gas-phase reaction InCl2(NEtMe) → InCl2(NHMe) + C2H4 by transition-state theory on CCSD(T)//ωB97M-V (remark: not checked against measurements) → log10 k∞ (s⁻¹) at 200 °C -16.4, log10 k∞ (s⁻¹) at 300 °C -11.2, log10 k∞ (s⁻¹) at 400 °C -7.5